DFT results

Q: What does r²SCAN+rVV10 give for the reaction Si-C + CH3OH → Si-OCH3 + H-C of one molecule with one Si-C bond in hydrogenated amorphous silicon carbide (SiC:H) with 42% H (modelled as Si40C44H60) (at one 1.88 Å bond picked for a low transition state, with the attacked Si bonded to 4 C, and the leaving C to 4 Si at angles of 85°, 119° and 137° to the bond, before the molecule comes) (remark: the glass is a bond-switching model)?
A: The Bader charge on the attacked Si atom is 2.75 e and the QTAIM charge of the leaving C atom is -2.78 e.

Task: estimate the r²SCAN+rVV10 result for the reaction Si-O + H2 → Si-H + H-O of one molecule with one Si-O bond in ZrSiO₄ with an amorphous structure (at a typical 1.67 Å Si–O bond (attacked Si with CN = 4 to O, leaving O bound to 1 Si + 2 Zr, angles 126° and 129° to the bond), initial state with the molecule next to it) (remark: a learned potential made the glass).
Answer: Bader charge on the attacked Si atom 3.23 e, QTAIM charge of the leaving O atom -1.52 e, net Bader charge on the reacting molecule's attacking H 0.02 e and partial charge (Bader) on the transferred H -0.01 e

Q: What does r²SCAN+rVV10 give for the reaction Si-O + NH3 → Si-NH2 + H-O of one molecule with one Si-O bond in densified amorphous SiO₂ network (activated complex for one scissile bond (1.64 Å, chosen for a low TS), attacked Si center bound to 4 O, leaving-group O to 2 Si at 122° to the scissile bond) (remark: the glass is a bond-switching model)?
A: The Bader charge on the attacked Si atom is 3.21 e, the QTAIM charge of the leaving O atom is -1.51 e, the partial charge (Bader) on the molecule's N is -1.55 e and the partial charge (Bader) on the transferred H is 0.58 e.

Task: estimate the r²SCAN+rVV10 result for the reaction Si-CH3 + HBr → Si-Br + CH4 of one molecule with one Si-CH3 bond in organosilicate glass (SiCOH) with CH3/Si = 1 (Si₂₂C₂₂O₃₃H₆₆ model) (at one 1.85 Å bond picked for a low product, with the attacked Si bonded to 2 O and 2 C, and the leaving C to 3 H and 1 Si at angles of 111°, 111° and 112° to the bond, with the molecule beside it, before it reacts) (remark: the glass is a bond-switching model).
Answer: Bader charge on the attacked Si atom 3.04 e, QTAIM charge of the leaving C atom -0.74 e, partial charge (Bader) on the molecule's Br -0.16 e and partial charge (Bader) on the transferred H 0.18 e

Task: estimate the r²SCAN+rVV10 result for the reaction Si-O + NH3 → Si-NH2 + H-O of one molecule with one Si-O bond in TiSi₂O₆ with an amorphous structure (bond length 1.66 Å, one bond selected for a low transition-state energy, attacked Si (CN: 4 O), leaving O (CN: 1 Si, 1 Ti) at 142° to the Si–O bond, molecule beside the bond, not yet reacted) (remark: a learned potential made the glass; other bonds change too).
Answer: Bader charge on the attacked Si atom 3.23 e, QTAIM charge of the leaving O atom -1.25 e, partial charge (Bader) on the molecule's N -1.48 e and partial charge (Bader) on the transferred H 0.52 e

Q: What does r²SCAN+rVV10 give for the reaction Si-N + HBr → Si-Br + H-N of one molecule with one Si-N bond in Si₄O₅N₂ with an amorphous structure (product, representative 1.73 Å bond, attacked Si with 3 O + 1 N neighbours, leaving N with 3 Si neighbours at 111° and 117° to the bond) (remark: a learned potential made the glass; the attacked bond doesn't fully break)?
A: The Bader charge on the attacked Si atom is 3.10 e, the QTAIM charge of the leaving N atom is -1.98 e, the partial charge (Bader) on the molecule's Br is -0.64 e and the partial charge (Bader) on the transferred H is 0.44 e.

Q: What does r²SCAN+rVV10 give for the reaction Si-O + H2 → Si-H + H-O of one molecule with one Si-O bond in amorphous SiO_x (x = 1.5) in a supercell of composition Si₄₄O₆₆ (pre-reaction complex at a representative 1.6 Å Si–O bond, attacked Si coordinated by 4 O, leaving O by 2 Si at 156° to that bond) (remark: the glass is a bond-switching model)?
A: The Bader charge on the attacked Si atom is 3.27 e, the QTAIM charge of the leaving O atom is -1.63 e, the net Bader charge on the reacting molecule's attacking H is 0.01 e and the partial charge (Bader) on the transferred H is 0.00 e.

Q: What does r²SCAN+rVV10 give for the reaction Si-O + CH3OH → Si-OCH3 + H-O of one molecule with one Si-O bond in La₂Si₂O₇ with an amorphous structure (at one 1.63 Å bond picked for a low transition state and for a low product, with the attacked Si bonded to 4 O, and the leaving O to 1 Si and 2 La at angles of 100° and 130° to the bond, in the product) (remark: a learned potential made the glass; other bonds change too)?
A: The Bader charge on the attacked Si atom is 3.21 e, the QTAIM charge of the leaving O atom is -1.31 e, the partial charge (Bader) on the molecule's O is -1.38 e and the partial charge (Bader) on the transferred H is 0.61 e.

Q: What does r²SCAN+rVV10 give for the reaction Si-O + H2S → Si-SH + H-O of one molecule with one Si-O bond in organosilicate glass (SiCOH) with CH2 as a quarter of its bridges (modelled as Si32C16O48H32) (at one 1.62 Å bond picked for a low product, with the attacked Si bonded to 4 O, and the leaving O to 2 Si at an angle of 131° to the bond, with the molecule beside it, before it reacts) (remark: the glass is a bond-switching model)?
A: The Bader charge on the attacked Si atom is 3.27 e, the QTAIM charge of the leaving O atom is -1.64 e, the partial charge (Bader) on the molecule's S is 0.02 e and the partial charge (Bader) on the transferred H is 0.01 e.

Q: What does r²SCAN+rVV10 give for the reaction Si-O + HBr → Si-Br + H-O of one molecule with one Si-O bond in MgSiO₃ with an amorphous structure (at one 1.64 Å bond picked for a low transition state, with the attacked Si bonded to 4 O, and the leaving O to 1 Si and 2 Mg at angles of 116° and 134° to the bond, before the molecule comes) (remark: a learned potential made the glass)?
A: The Bader charge on the attacked Si atom is 3.23 e and the QTAIM charge of the leaving O atom is -1.64 e.

Q: What does r²SCAN+rVV10 give for the reaction Si-N + H2S → Si-SH + H-N of one molecule with one Si-N bond in Si₂N₂O with an amorphous structure (at one 1.87 Å bond picked for a low transition state and for a low product, with the attacked Si bonded to 1 O and 3 N, and the leaving N to 3 Si at angles of 89° and 153° to the bond, with the molecule beside it, before it reacts) (remark: a learned potential made the glass)?
A: The Bader charge on the attacked Si atom is 3.10 e, the QTAIM charge of the leaving N atom is -2.27 e, the partial charge (Bader) on the molecule's S is 0.07 e and the partial charge (Bader) on the transferred H is -0.04 e.

Task: estimate the r²SCAN+rVV10 result for the reaction Si-O + HBr → Si-Br + H-O of one molecule with one Si-O bond in borophosphosilicate glass (BPSG) with 3 B and 2 P atoms per 14 Si atoms (Si₂₈B₆P₄O₇₅ cell) (host alone without the guest molecule, one representative 1.61 Å bond in a 150° Si–O–Si linkage, with 4 O ligands on the Si to be attacked and 2 Si on the leaving O) (remark: the glass is a bond-switching model).
Answer: Bader charge on the attacked Si atom 3.27 e and QTAIM charge of the leaving O atom -1.63 e

Task: estimate the r²SCAN+rVV10 result for the reaction Si-N + H2 → Si-H + H-N of one molecule with one Si-N bond in amorphous SiCN:H with a hydrogen content of 21 at.% (simulation cell Si₄₆N₃₂C₂₆H₂₈) (at one 1.81 Å bond picked as typical, with the attacked Si bonded to 3 N and 1 C, and the leaving N to 3 Si at angles of 113° and 121° to the bond, in the product) (remark: the glass is a bond-switching model; other bonds change too).
Answer: Bader charge on the attacked Si atom 2.94 e, QTAIM charge of the leaving N atom -1.96 e, net Bader charge on the reacting molecule's attacking H -0.68 e and partial charge (Bader) on the transferred H 0.43 e

Task: estimate the r²SCAN+rVV10 result for the reaction Si-H + H2S → Si-SH + H2 of one molecule with one Si-H bond in hydrogenated amorphous silicon, with 10% H (modelled as H12Si108) (at one 1.49 Å bond picked as typical, with the attacked Si bonded to 2 H and 2 Si, and the leaving H to 1 Si, before the molecule comes) (remark: a learned potential made the glass).
Answer: Bader charge on the attacked Si atom 1.39 e and QTAIM charge of the leaving H atom -0.64 e

Q: What does r²SCAN+rVV10 give for the reaction Si-O + NH3 → Si-NH2 + H-O of one molecule with one Si-O bond in Hf₂Si₂O₅N₂ with an amorphous structure (at one 1.61 Å bond picked for a low product, with the attacked Si bonded to 3 O and 1 N, and the leaving O to 1 Si and 1 Hf at an angle of 97° to the bond, before the molecule comes) (remark: a learned potential made the glass)?
A: The Bader charge on the attacked Si atom is 3.19 e and the QTAIM charge of the leaving O atom is -1.50 e.

Task: estimate the r²SCAN+rVV10 result for the reaction Si-O + NH3 → Si-NH2 + H-O of one molecule with one Si-O bond in CaMgSi₂O₆ with an amorphous structure (at one 1.62 Å bond picked for a low transition state, with the attacked Si bonded to 4 O, and the leaving O to 1 Si, 2 Mg and 1 Ca at angles of 77°, 96° and 147° to the bond, at the transition state) (remark: a learned potential made the glass; other bonds change too; the highest of 3 saddles; the attacked bond doesn't fully break).
Answer: Bader charge on the attacked Si atom 3.19 e, QTAIM charge of the leaving O atom -1.55 e, partial charge (Bader) on the molecule's N -1.43 e and partial charge (Bader) on the transferred H 0.67 e

Q: What does r²SCAN+rVV10 give for the reaction Si-O + NH3 → Si-NH2 + H-O of one molecule with one Si-O bond in Y₂Si₂O₇ with an amorphous structure (at one 1.61 Å bond picked for a low transition state, with the attacked Si bonded to 4 O, and the leaving O to 1 Si and 2 Y at angles of 88° and 141° to the bond, before the molecule comes) (remark: a learned potential made the glass)?
A: The Bader charge on the attacked Si atom is 3.22 e and the QTAIM charge of the leaving O atom is -1.56 e.